Relaxed structures from a DFT study of V on Zr's site at the prismatic ⟨a⟩ edge dislocation in Zr (P63/mmc)

They can include metastable forms and reference structures, such as a clean host or a free molecule. Learned potentials proposed many of the starting structures, and made any amorphous part.

The defect in the dipole's cell (VZr647), relaxed in PBEsol with the first 416 atoms held:
648
Lattice="42.8226 0 0 1.4974 33.2304 0 0 0 10.2462" pbc="T T T"
Zr 25.672 1.623 0.001
Zr 35.514 1.585 0.002
Zr 22.397 1.718 0.001
Zr 38.797 1.658 0.001
Zr 19.105 1.843 0.001
Zr 42.098 1.768 0.001
Zr 2.595 1.905 0.001
Zr 5.899 1.98 0.001
Zr 9.207 1.999 0
Zr 12.515 1.992 0
Zr 15.815 1.95 0.001
Zr 27.325 4.314 0.002
Zr 30.59 4.271 0.002
Zr 33.858 4.281 0.002
Zr 37.131 4.336 0.002
Zr 24.057 4.397 0.002
Zr 40.414 4.427 0.001
Zr 20.778 4.509 0.001
Zr 0.894 4.551 0.001
Zr 17.471 4.646 0.001
Zr 4.231 4.682 0.001
Zr 7.544 4.727 0
Zr 10.853 4.735 0
Zr 14.162 4.714 0.001
Zr 28.981 7.032 0.002
Zr 32.212 7.011 0.002
Zr 35.45 7.041 0.002
Zr 25.745 7.098 0.002
Zr 38.702 7.116 0.001
Zr 22.488 7.199 0.002
Zr 41.988 7.227 0.001
Zr 19.185 7.325 0.002
Zr 2.51 7.369 0
Zr 5.886 7.537 -0.001
Zr 15.815 7.493 0.002
Zr 9.193 7.571 0
Zr 12.492 7.559 0
Zr 27.467 9.833 0.002
Zr 30.615 9.784 0.002
Zr 33.768 9.786 0.002
Zr 36.917 9.84 0.002
Zr 24.33 9.92 0.002
Zr 40.05 9.937 0.001
Zr 21.213 10.041 0.002
Zr 43.151 10.082 0
Zr 18.153 10.219 0.001
Zr 3.355 10.304 0
Zr 6.324 10.525 0
Zr 15.158 10.459 0
Zr 9.267 10.57 -0.001
Zr 12.204 10.558 0.001
Zr 22.896 12.801 0.002
Zr 1.659 13.036 0
Zr 19.847 12.976 0.001
Zr 4.687 13.236 0
Zr 16.818 13.181 0.001
Zr 7.727 13.33 0
Zr 10.751 13.344 0
Zr 13.777 13.309 0.001
Zr 21.46 15.733 0.001
Zr 18.414 15.911 0.001
Zr 3.085 15.954 0
Zr 15.351 16.044 0
Zr 6.154 16.076 0
Zr 9.221 16.135 0
Zr 12.281 16.124 0
Zr 19.999 18.65 0.001
Zr 4.565 18.797 0
Zr 16.923 18.771 0
Zr 7.654 18.88 0
Zr 10.747 18.906 0
Zr 13.839 18.861 0
Zr 18.519 21.497 0
Zr 6.061 21.604 0
Zr 12.302 21.647 0
Zr 15.416 21.59 0
Zr 9.18 21.653 0
Zr 20.145 24.205 0
Zr 4.434 24.31 0.001
Zr 17.028 24.303 0
Zr 7.579 24.374 0
Zr 10.735 24.395 0
Zr 13.888 24.37 0
Zr 2.624 26.989 0.001
Zr 18.805 26.991 0
Zr 5.873 27.066 0.001
Zr 9.109 27.109 0
Zr 12.341 27.111 0
Zr 15.57 27.069 0
Zr 20.538 29.638 0
Zr 4.163 29.723 0.001
Zr 17.263 29.738 0
Zr 7.441 29.791 0
Zr 10.717 29.817 0
Zr 13.992 29.8 0
Zr 41.984 32.232 0.001
Zr 22.217 32.285 0.001
Zr 2.478 32.367 0.001
Zr 18.929 32.405 0.001
Zr 5.774 32.464 0.001
Zr 9.064 32.509 0
Zr 12.359 32.514 0
Zr 15.648 32.483 0.001
Zr 24.01 0.812 2.562
Zr 20.722 0.927 2.562
Zr 40.465 0.885 2.563
Zr 0.959 1.019 2.562
Zr 17.437 1.04 2.562
Zr 4.252 1.104 2.562
Zr 7.548 1.144 2.562
Zr 10.858 1.146 2.562
Zr 14.158 1.115 2.562
Zr 28.945 3.427 2.563
Zr 32.221 3.416 2.563
Zr 35.497 3.45 2.563
Zr 25.674 3.481 2.563
Zr 38.778 3.525 2.563
Zr 22.4 3.577 2.563
Zr 42.074 3.641 2.563
Zr 19.111 3.702 2.562
Zr 2.565 3.772 2.562
Zr 5.868 3.815 2.562
Zr 9.192 3.811 2.562
Zr 12.52 3.81 2.562
Zr 15.829 3.793 2.562
Zr 30.59 6.118 2.563
Zr 33.822 6.127 2.563
Zr 24.126 6.227 2.563
Zr 27.36 6.154 2.563
Zr 37.06 6.177 2.563
Zr 20.871 6.325 2.563
Zr 40.314 6.259 2.563
Zr 0.78 6.364 2.562
Zr 4.149 6.444 2.561
Zr 7.514 6.436 2.561
Zr 10.855 6.436 2.562
Zr 14.204 6.439 2.563
Zr 17.565 6.43 2.563
Zr 32.183 8.837 2.564
Zr 25.886 8.916 2.563
Zr 29.029 8.854 2.564
Zr 35.339 8.866 2.564
Zr 38.481 8.937 2.563
Zr 22.765 9.011 2.563
Zr 41.598 9.038 2.562
Zr 19.672 9.122 2.563
Zr 1.852 9.156 2.561
Zr 7.788 9.242 2.561
Zr 10.742 9.245 2.56
Zr 13.693 9.245 2.559
Zr 4.849 9.253 2.56
Zr 16.643 9.253 2.563
Zr 24.39 11.719 2.563
Zr 21.299 11.835 2.563
Zr 43.042 11.869 2.562
Zr 3.256 12.031 2.561
Zr 18.245 11.991 2.562
Zr 6.252 12.135 2.561
Zr 9.245 12.12 2.561
Zr 12.247 12.128 2.562
Zr 15.234 12.129 2.562
Zr 22.905 14.56 2.562
Zr 19.847 14.716 2.562
Zr 1.649 14.751 2.562
Zr 4.686 14.91 2.562
Zr 16.806 14.877 2.562
Zr 7.721 14.977 2.562
Zr 10.741 14.984 2.562
Zr 13.764 14.97 2.562
Zr 21.44 17.472 2.562
Zr 18.396 17.64 2.562
Zr 3.083 17.668 2.562
Zr 6.146 17.778 2.561
Zr 9.209 17.829 2.561
Zr 12.265 17.821 2.561
Zr 15.333 17.754 2.562
Zr 20.008 20.408 2.561
Zr 16.929 20.532 2.562
Zr 4.534 20.555 2.562
Zr 7.631 20.631 2.562
Zr 13.832 20.615 2.561
Zr 10.731 20.654 2.562
Zr 18.584 23.295 2.561
Zr 6 23.404 2.562
Zr 12.303 23.443 2.561
Zr 15.45 23.387 2.561
Zr 9.15 23.45 2.561
Zr 20.449 26.014 2.561
Zr 4.234 26.131 2.562
Zr 17.187 26.119 2.561
Zr 7.483 26.199 2.562
Zr 10.718 26.221 2.562
Zr 13.95 26.192 2.561
Zr 22.161 28.705 2.562
Zr 2.528 28.824 2.562
Zr 18.88 28.819 2.561
Zr 5.808 28.908 2.562
Zr 15.611 28.906 2.561
Zr 9.079 28.956 2.562
Zr 12.346 28.957 2.561
Zr 23.836 31.37 2.562
Zr 20.542 31.496 2.562
Zr 43.67 31.486 2.562
Zr 4.143 31.59 2.562
Zr 17.265 31.596 2.562
Zr 7.425 31.656 2.562
Zr 10.708 31.683 2.562
Zr 13.991 31.662 2.562
Zr 25.672 1.623 5.125
Zr 35.515 1.585 5.125
Zr 22.397 1.718 5.124
Zr 38.797 1.658 5.125
Zr 19.105 1.843 5.124
Zr 42.098 1.768 5.124
Zr 2.595 1.905 5.124
Zr 5.899 1.98 5.124
Zr 9.207 1.999 5.123
Zr 12.515 1.992 5.123
Zr 15.815 1.95 5.124
Zr 27.325 4.314 5.125
Zr 30.59 4.271 5.125
Zr 33.857 4.28 5.125
Zr 37.131 4.336 5.125
Zr 24.057 4.397 5.125
Zr 40.414 4.427 5.124
Zr 20.778 4.509 5.124
Zr 0.894 4.551 5.124
Zr 17.471 4.646 5.124
Zr 4.231 4.682 5.124
Zr 7.544 4.728 5.123
Zr 10.853 4.735 5.123
Zr 14.162 4.714 5.124
Zr 28.981 7.032 5.125
Zr 32.212 7.011 5.125
Zr 35.45 7.041 5.125
Zr 25.745 7.098 5.125
Zr 38.702 7.116 5.125
Zr 22.489 7.199 5.125
Zr 41.988 7.227 5.124
Zr 19.185 7.325 5.125
Zr 2.51 7.369 5.123
Zr 5.886 7.537 5.122
Zr 15.815 7.493 5.125
Zr 9.193 7.571 5.123
Zr 12.492 7.559 5.123
Zr 27.467 9.833 5.125
Zr 30.615 9.784 5.125
Zr 33.768 9.786 5.125
Zr 36.917 9.84 5.125
Zr 24.33 9.92 5.125
Zr 40.05 9.937 5.124
Zr 21.213 10.041 5.125
Zr 43.151 10.082 5.123
Zr 18.153 10.219 5.124
Zr 3.355 10.304 5.123
Zr 6.324 10.525 5.123
Zr 15.158 10.459 5.123
Zr 9.267 10.57 5.123
Zr 12.204 10.558 5.124
Zr 22.896 12.801 5.125
Zr 1.659 13.036 5.123
Zr 19.847 12.975 5.125
Zr 4.687 13.236 5.123
Zr 16.818 13.181 5.124
Zr 7.727 13.33 5.123
Zr 10.75 13.344 5.123
Zr 13.776 13.309 5.124
Zr 21.46 15.733 5.124
Zr 18.414 15.911 5.124
Zr 3.085 15.954 5.123
Zr 15.351 16.044 5.124
Zr 6.154 16.076 5.123
Zr 9.221 16.135 5.123
Zr 12.281 16.124 5.123
Zr 19.999 18.65 5.124
Zr 4.565 18.797 5.123
Zr 16.923 18.771 5.124
Zr 7.654 18.88 5.123
Zr 10.747 18.906 5.123
Zr 13.839 18.861 5.123
Zr 18.519 21.497 5.123
Zr 6.061 21.604 5.123
Zr 12.302 21.647 5.123
Zr 15.416 21.59 5.123
Zr 9.18 21.653 5.123
Zr 20.145 24.205 5.123
Zr 4.434 24.31 5.124
Zr 17.028 24.303 5.123
Zr 7.579 24.374 5.123
Zr 10.735 24.395 5.123
Zr 13.888 24.37 5.123
Zr 2.624 26.989 5.124
Zr 18.805 26.991 5.123
Zr 5.873 27.066 5.124
Zr 9.109 27.109 5.123
Zr 12.341 27.111 5.123
Zr 15.57 27.069 5.123
Zr 20.538 29.638 5.123
Zr 4.163 29.723 5.124
Zr 17.263 29.738 5.123
Zr 7.441 29.791 5.123
Zr 10.717 29.817 5.123
Zr 13.992 29.8 5.123
Zr 41.984 32.232 5.124
Zr 22.217 32.285 5.124
Zr 2.478 32.367 5.124
Zr 18.929 32.405 5.124
Zr 5.774 32.464 5.124
Zr 9.064 32.509 5.124
Zr 12.359 32.514 5.123
Zr 15.648 32.483 5.124
Zr 24.01 0.812 7.685
Zr 20.722 0.927 7.685
Zr 40.465 0.885 7.686
Zr 0.959 1.019 7.685
Zr 17.437 1.04 7.685
Zr 4.252 1.104 7.685
Zr 7.547 1.144 7.685
Zr 10.857 1.146 7.685
Zr 14.158 1.115 7.685
Zr 28.945 3.427 7.686
Zr 32.221 3.416 7.686
Zr 35.497 3.45 7.686
Zr 25.674 3.481 7.686
Zr 38.778 3.526 7.686
Zr 22.4 3.577 7.686
Zr 42.074 3.641 7.686
Zr 19.111 3.702 7.685
Zr 2.565 3.772 7.686
Zr 5.868 3.815 7.685
Zr 9.192 3.811 7.685
Zr 12.52 3.81 7.685
Zr 15.829 3.793 7.685
Zr 30.59 6.118 7.686
Zr 33.822 6.127 7.686
Zr 24.126 6.227 7.686
Zr 27.36 6.154 7.686
Zr 37.06 6.177 7.686
Zr 20.871 6.325 7.686
Zr 40.314 6.259 7.686
Zr 0.78 6.364 7.685
Zr 4.149 6.444 7.684
Zr 7.513 6.436 7.684
Zr 10.855 6.436 7.685
Zr 14.203 6.439 7.686
Zr 17.565 6.43 7.686
Zr 32.183 8.837 7.687
Zr 25.886 8.916 7.686
Zr 29.029 8.854 7.687
Zr 35.339 8.866 7.687
Zr 38.481 8.937 7.686
Zr 22.765 9.011 7.686
Zr 41.598 9.038 7.685
Zr 19.672 9.122 7.686
Zr 1.852 9.156 7.684
Zr 7.788 9.242 7.684
Zr 10.742 9.245 7.683
Zr 13.693 9.245 7.682
Zr 4.849 9.253 7.683
Zr 16.643 9.253 7.686
Zr 24.39 11.719 7.686
Zr 21.299 11.835 7.686
Zr 43.042 11.869 7.685
Zr 3.256 12.031 7.684
Zr 18.245 11.991 7.685
Zr 6.252 12.135 7.684
Zr 9.245 12.12 7.684
Zr 12.247 12.129 7.685
Zr 15.234 12.129 7.685
Zr 22.905 14.56 7.686
Zr 19.847 14.716 7.685
Zr 1.649 14.751 7.685
Zr 4.686 14.91 7.685
Zr 16.806 14.877 7.685
Zr 7.721 14.977 7.685
Zr 10.741 14.984 7.685
Zr 13.764 14.969 7.685
Zr 21.44 17.472 7.685
Zr 18.396 17.64 7.685
Zr 3.083 17.668 7.685
Zr 6.146 17.778 7.684
Zr 9.209 17.829 7.684
Zr 12.265 17.821 7.684
Zr 15.333 17.754 7.685
Zr 20.008 20.408 7.684
Zr 16.929 20.532 7.684
Zr 4.534 20.555 7.685
Zr 7.631 20.631 7.685
Zr 13.832 20.615 7.684
Zr 10.731 20.654 7.685
Zr 18.584 23.295 7.684
Zr 6 23.404 7.685
Zr 12.303 23.443 7.684
Zr 15.45 23.387 7.684
Zr 9.15 23.45 7.684
Zr 20.449 26.014 7.684
Zr 4.234 26.131 7.685
Zr 17.187 26.119 7.684
Zr 7.483 26.199 7.685
Zr 10.719 26.221 7.684
Zr 13.95 26.192 7.684
Zr 22.161 28.705 7.685
Zr 2.528 28.824 7.685
Zr 18.88 28.819 7.685
Zr 5.808 28.908 7.685
Zr 15.611 28.906 7.684
Zr 9.079 28.956 7.684
Zr 12.346 28.957 7.685
Zr 23.836 31.37 7.685
Zr 20.542 31.496 7.685
Zr 43.67 31.486 7.686
Zr 4.143 31.59 7.685
Zr 17.265 31.596 7.685
Zr 7.425 31.656 7.685
Zr 10.708 31.683 7.685
Zr 13.991 31.662 7.685
Zr 32.231 1.549 0.001
Zr 28.948 1.56 0.004
Zr 25.978 12.687 0.001
Zr 41.447 12.832 0
Zr 27.57 15.466 0
Zr 24.505 15.573 0.001
Zr 39.82 15.59 0
Zr 42.861 15.773 0.001
Zr 26.095 18.336 0.003
Zr 38.213 18.338 0
Zr 41.252 18.512 0.001
Zr 36.635 21.091 0.043
Zr 21.606 21.376 0.002
Zr 42.685 21.389 0.001
Zr 2.953 21.514 0.002
Zr 26.292 23.957 0.022
Zr 37.994 23.983 0.032
Zr 23.252 24.092 0.003
Zr 41.02 24.096 0.018
Zr 1.298 24.213 0.003
Zr 35.404 26.746 0.023
Zr 25.358 26.783 0.007
Zr 28.711 26.789 0.01
Zr 32.085 26.753 0.02
Zr 38.816 26.787 0.001
Zr 22.059 26.889 0.003
Zr 42.167 26.883 0.012
Zr 27.102 29.43 0.007
Zr 30.43 29.394 0.015
Zr 33.75 29.404 0.002
Zr 37.06 29.388 0.015
Zr 23.824 29.512 0.001
Zr 40.378 29.477 0.004
Zr 43.693 29.613 0.002
Zr 28.788 32.096 0.004
Zr 32.087 32.078 0.005
Zr 35.39 32.086 0.005
Zr 38.677 32.126 0.003
Zr 25.5 32.179 0.002
Zr 30.659 21.097 0.054
Zr 32.189 23.931 0.108
Zr 35.06 23.922 0.115
V 33.624 22.514 2.227
Zr 32.162 14.324 2.55
Zr 35.255 14.362 2.549
Zr 30.636 17.109 2.546
Zr 33.686 17.097 2.537
Zr 36.744 17.182 2.546
Zr 32.169 19.907 2.518
Zr 35.163 19.929 2.522
Zr 27.295 0.736 2.564
Zr 30.588 0.712 2.565
Zr 33.873 0.723 2.564
Zr 37.161 0.775 2.564
Zr 27.494 11.634 2.561
Zr 30.609 11.583 2.559
Zr 33.733 11.584 2.557
Zr 36.852 11.643 2.559
Zr 39.957 11.741 2.561
Zr 29.07 14.371 2.557
Zr 25.985 14.454 2.562
Zr 38.342 14.461 2.557
Zr 41.418 14.587 2.562
Zr 27.564 17.194 2.562
Zr 24.494 17.313 2.562
Zr 39.813 17.325 2.563
Zr 42.858 17.506 2.562
Zr 29.157 19.94 2.566
Zr 26.11 20.053 2.563
Zr 38.189 20.062 2.565
Zr 23.069 20.235 2.558
Zr 41.213 20.251 2.566
Zr 1.446 20.432 2.562
Zr 27.846 22.766 2.559
Zr 36.349 22.773 2.642
Zr 24.791 22.983 2.557
Zr 39.456 22.961 2.569
Zr 21.713 23.169 2.562
Zr 42.544 23.178 2.564
Zr 2.85 23.315 2.563
Zr 33.712 25.42 2.603
Zr 27.111 25.731 2.573
Zr 30.383 25.714 2.553
Zr 37.099 25.76 2.557
Zr 23.752 25.886 2.566
Zr 40.432 25.888 2.569
Zr 43.778 26.025 2.565
Zr 28.767 28.525 2.572
Zr 32.125 28.465 2.567
Zr 35.354 28.48 2.566
Zr 25.464 28.572 2.567
Zr 38.725 28.573 2.57
Zr 42.051 28.709 2.566
Zr 30.442 31.228 2.566
Zr 33.735 31.217 2.57
Zr 37.028 31.247 2.565
Zr 27.124 31.275 2.566
Zr 40.348 31.349 2.564
Zr 30.913 22.713 2.654
Zr 33.654 21.282 4.835
Zr 32.231 1.549 5.128
Zr 28.948 1.56 5.125
Zr 29.076 12.61 5.12
Zr 32.178 12.574 5.117
Zr 35.278 12.607 5.117
Zr 25.979 12.687 5.123
Zr 38.374 12.696 5.12
Zr 41.447 12.832 5.122
Zr 30.643 15.403 5.109
Zr 33.694 15.401 5.11
Zr 27.573 15.469 5.122
Zr 36.755 15.466 5.108
Zr 24.506 15.574 5.122
Zr 39.817 15.592 5.121
Zr 42.861 15.773 5.122
Zr 32.175 18.246 5.088
Zr 26.097 18.338 5.124
Zr 29.148 18.25 5.112
Zr 35.164 18.254 5.092
Zr 38.209 18.34 5.11
Zr 23.053 18.492 5.123
Zr 41.251 18.513 5.127
Zr 1.487 18.678 5.125
Zr 27.673 21.082 5.126
Zr 36.637 21.088 5.15
Zr 24.659 21.22 5.122
Zr 39.637 21.224 5.14
Zr 21.607 21.376 5.123
Zr 42.685 21.39 5.125
Zr 2.954 21.514 5.124
Zr 26.295 23.957 5.117
Zr 29.243 23.983 5.053
Zr 38.007 23.982 5.087
Zr 23.253 24.092 5.122
Zr 41.024 24.094 5.124
Zr 1.299 24.212 5.126
Zr 25.359 26.781 5.131
Zr 28.709 26.786 5.14
Zr 32.089 26.766 5.113
Zr 35.405 26.762 5.101
Zr 38.818 26.786 5.142
Zr 22.059 26.888 5.122
Zr 42.167 26.882 5.124
Zr 27.102 29.43 5.13
Zr 30.43 29.395 5.12
Zr 33.749 29.412 5.144
Zr 37.06 29.392 5.12
Zr 23.823 29.512 5.126
Zr 40.38 29.477 5.13
Zr 43.693 29.613 5.125
Zr 28.787 32.096 5.127
Zr 32.085 32.08 5.13
Zr 35.392 32.089 5.128
Zr 38.678 32.127 5.126
Zr 25.5 32.179 5.125
Zr 30.662 21.089 5.157
Zr 32.143 23.992 5.226
Zr 35.126 23.995 5.274
Zr 33.627 22.619 7.535
Zr 32.168 19.886 7.626
Zr 35.16 19.903 7.628
Zr 27.295 0.734 7.687
Zr 30.581 0.71 7.689
Zr 33.879 0.721 7.688
Zr 37.162 0.775 7.687
Zr 27.494 11.633 7.684
Zr 30.609 11.581 7.682
Zr 33.733 11.583 7.68
Zr 36.852 11.642 7.682
Zr 39.958 11.739 7.683
Zr 32.16 14.323 7.674
Zr 29.068 14.366 7.679
Zr 35.257 14.362 7.674
Zr 25.983 14.451 7.684
Zr 38.344 14.456 7.679
Zr 41.419 14.583 7.684
Zr 30.627 17.107 7.663
Zr 33.684 17.111 7.657
Zr 27.56 17.184 7.684
Zr 36.751 17.176 7.663
Zr 24.493 17.306 7.684
Zr 39.813 17.312 7.684
Zr 42.859 17.498 7.685
Zr 29.146 19.918 7.691
Zr 26.097 20.041 7.687
Zr 38.197 20.023 7.691
Zr 23.062 20.239 7.682
Zr 41.232 20.248 7.691
Zr 1.452 20.437 7.685
Zr 27.772 22.764 7.689
Zr 24.782 23.004 7.68
Zr 39.504 23.012 7.695
Zr 21.71 23.169 7.685
Zr 42.553 23.187 7.688
Zr 2.855 23.315 7.687
Zr 33.734 25.649 7.72
Zr 27.112 25.72 7.7
Zr 30.425 25.675 7.679
Zr 37.058 25.705 7.683
Zr 23.74 25.893 7.689
Zr 40.473 25.9 7.694
Zr 43.785 26.032 7.688
Zr 28.772 28.516 7.694
Zr 32.081 28.471 7.695
Zr 35.403 28.477 7.693
Zr 25.469 28.566 7.69
Zr 38.718 28.57 7.692
Zr 42.054 28.705 7.689
Zr 30.433 31.219 7.689
Zr 33.737 31.227 7.693
Zr 37.034 31.24 7.688
Zr 27.123 31.273 7.69
Zr 40.35 31.35 7.688
Zr 30.711 22.669 7.767
Zr 36.563 22.721 7.758
Zr 33.652 21.078 10.134
Zr 29.075 12.608 10.244
Zr 32.177 12.572 10.24
Zr 35.279 12.605 10.24
Zr 38.375 12.694 10.244
Zr 30.639 15.399 10.232
Zr 33.695 15.393 10.229
Zr 36.759 15.463 10.233
Zr 29.142 18.246 10.243
Zr 32.16 18.227 10.214
Zr 35.178 18.238 10.219
Zr 23.053 18.492 10.244
Zr 1.487 18.678 10.245
Zr 27.674 21.083 10.244
Zr 24.658 21.219 10.237
Zr 39.633 21.227 10.235
Zr 29.245 23.988 10.223
